Computed values

- ZnV$_2$O$_6$ (space group Amm2): GGA-PBEsol average electron effective mass 1.55 mₑ
- Cd5In2S8 (space group I-4m2): GGA-PBEsol average electron effective mass 0.14 mₑ
- CsRb3Te2 (space group P-4m2): GGA-PBEsol average electron effective mass 0.30 mₑ
- Ca$_2$SrCl$_6$ (space group P$\bar{6}$2m): r2SCAN meta-GGA average electron effective mass 0.75 mₑ
- KAg$_2$Cl$_3$ (space group Immm): GAM average electron effective mass 0.40 mₑ
- Na4H4TeSSe2 (space group Cm): r²SCAN+D3(BJ)-ATM+SOC (remark: doubtful) average electron effective mass 0.67 mₑ
- Ag$_2$ZnBr$_4$ (space group I$\bar{4}$): HSE06 hybrid DFT average electron effective mass 0.31 mₑ
- RbICl2 (space group R-3m): rMS-RPBEl average electron effective mass 1.58 mₑ